Calculated properties

crystal  symmetry  system  measured  theory  calculated electronic band gap [eV]
orthorhombic CaSiN2  P2_12_12_1  -  CaSiN2 (orthorhombic, Pbca): optical gap 4.16 eV (powder, diffuse reflection spectrum)  DFT-HSE06  5.36
tetragonal BeSiN2  P-4m2  start: r²SCAN  -  GW (G0W0@r2SCAN)  5.58